AgNO3 (Pbca): theory against experiment

Formation energy. Calculations give -0.3 eV/atom with DFT (r2SCAN), -0.34 eV/atom with r²SCAN+rVV10 and -0.24 eV/atom with HSE06+D3. In the lab it is -124.4 kJ/mol, or -0.2579 eV/atom (formation enthalpy, 298 K), -124.39 kJ/mol, or -0.25784 eV/atom (formation enthalpy, 298.15 K), -124 kJ/mol, or -0.257 eV/atom (formation enthalpy, 298 K) and -120.5 kJ/mol, or -0.2498 eV/atom (formation enthalpy, 298 K).